When GeAs4Te7 (P-3m1) is calculated with optB86b-vdW, the formation energy is -0.02 eV per atom.
When Na3Li(O2)2 (P-6m2) is calculated with r2SCAN, the density is 2.57 g/cm³ and the cohesive energy is 3.27 eV/atom.
When BeB7 (Cm) is calculated with diffusion Monte Carlo on cohesion (with LDA's fixed nodes), the cohesive energy by diffusion Monte Carlo is 5.75 eV per atom.
We ran HSE06 on NaLi4F5 (R-3m) and found that its volume is 8.9 Å³ per atom.
We ran r2SCAN+rVV10 on Cs2AgCuF8 (Immm) and found that its net magnetic moment is 0.00 μB per atom.
When FeSbO3F (Amm2) is calculated with r2SCAN+U, the volume is 11.9 Å³ per atom.
When aragonite-type barium carbonate is calculated with PBE, the calculated least direct gap is 4.47 eV.
When CrRuP (Pnma) is calculated with LDA, the largest atomic moment is 1.75 μB, the magnetisation is 0.00 T, the size of the spin polarisation at Fermi level is 0.0 % and the lead of parallel spins over the best other order is -49 meV per magnetic atom.